Computed values

crystal & symmetry & case & method & lowest optical phonon at the zone centre (negative if imaginary) [cm⁻¹] \\
\hline
LiTiWO5 & Amm2 & - & CHGNet 0.3.0 (machine-learned potential) & 46.94 \\
BiO$_2$ScTe & I4mm & - & DFT-PBEsol & 56.97 \\
GeSi & Imm2 & - & DFT-PBE & 100.8 \\
AlInSb$_2$ & R3m & +6.75% shear deformation between [11$\bar{2}$0] and [0001] & PBE+D3 & 38.23 \\
YSc2In2N5 & Immm & - & MACE-MPA-0+D3(BJ) (machine-learned potential) & 99.05 \\
Sb$_2$Te$_3$ & R$\bar{3}$m & +1% isotropic strain within the (0001) plane & PBE+D3(BJ) & 51.81 \\
Zn2SeTe & P3m1 & - & Stillinger-Weber (force field) & 76.24 \\
AlInO$_3$ & P6$_3$/mmc & - & SevenNet-0 (machine-learned potential) & 87.67 \\
PdTe$_2$ & P$\bar{3}$m1 & under uniaxial strain of -1% in the [1$\bar{1}$00] direction & DFT-PBEsol & 74.83 \\
CdO$_2$Zn & R3m & +2% (0001) biaxial strain, out-of-plane dimension fixed & DFT-PBEsol & 48.02 \\
Al$_{10}$CoTi$_5$ & P4mm & - & PET-OMat-S (machine-learned potential) & 90.41 \\
N$_5$Nb$_4$Ta & Amm2 & - & PET-OMat-S (machine-learned potential) & 107.7 \\
tetragonal Si$_2$W & I4/mmm & - & DFT-PBEsol & 263.0 \\
AuInP$_2$ & P$\bar{4}$m2 & - & PW91 & 66.17 \\
γ-HTi & P4$_2$/mmc & -1.2% isotropic strain within the (001) plane & WC & 194.9 \\
NiPt$_3$Si$_4$ & Pm & - & MACE-MPA-0 (machine-learned potential) & 47.24 \\
Ge$_2$Sc$_2$Se$_2$Te$_3$ & Cm & - & MACE-MPA-0 (machine-learned potential) & -52.06 \\
1T-S$_2$Ta & P$\bar{3}$m1 & - & DFT (LDA) & 231.6 \\
AlInP$_2$ & P$\bar{4}$m2 & under uniaxial strain of +1% in the [110] direction, other dimensions fixed & PET-OMAD-S+D3(BJ) (machine-learned potential) & 86.02 \\
Al$_2$BIn$_3$N$_6$ & Cm & - & PET-OMAD-S (machine-learned potential) & -392.8 \\
OZn & - & +3% (0001) biaxial strain, out-of-plane dimension fixed & DFT-PBEsol & 95.80 \\
O$_4$SiZr & F$\bar{4}$3m & same cell size and shape as GeSiO$_4$ & rigid-ion Morse (force field) & -397.6 \\
AlO$_8$ScTa$_2$ & P2 & - & SevenNet-l3i5+D3(BJ) (machine-learned potential) & 103.6 \\
Ca2NbSnO6 & Pmm2 & - & SevenNet-l3i5 (machine-learned potential) & -49.56 \\
ZnSiN2 & R3m & +0.8% biaxial strain in the (0001) plane & PBE+D3(BJ) & 164.8 \\
MgZn4O5 & R3m & - & MACE-MPA-0 (machine-learned potential) & 59.02 \\
SeSnTe & - & 2D sheet & DFT-PBEsol & 81.05 \\
In4SbAs3 & P-43m & +3% biaxial strain in the (001) plane & RPBE & 47.78 \\
Ni2VSi & Pmm2 & - & DFT-PBE & 119.2 \\
ClLi & I4/mmm & - & rev-vdW-DF2 & 103.0 \\
TaMoSe4 & P-6m2 & - & rev-vdW-DF2 & 19.40 \\
HgSeTeZn & P3m1 & - & PET-OMAD-S+D3(BJ) (machine-learned potential) & 14.27 \\